formula  symmetry  method  volume-specific absorption cross-section σ$_{abs}$/V of a small sphere in H₂O (400–700 nm) [μm²/μm³]  volume-specific absorption cross-section σ$_{abs}$/V of a small sphere in H₂O (700–1350 nm) [μm²/μm³]
TlPbIrO$_4$  Imma  r2SCAN  13  18
CdBiSb  C2  r2SCAN+rVV10  9.4  2.4
YAgBi2  P4/nmm  r2SCAN+rVV10  13  5.9
SrIrSb2  Cmcm  r2SCAN+rVV10  19  9.5
ScFe3B2  P6/mmm  r2SCAN  17  4.3
Sr$_4$MgFe$_3$O$_{12}$  Im$\bar{3}$m  r2SCAN+U  15  15
La$_2$Cu$_4$AlSi$_3$  P$\bar{4}$m2  r2SCAN  15  7.7
LuCuSi  P6$_3$/mmc  r2SCAN  24  4.0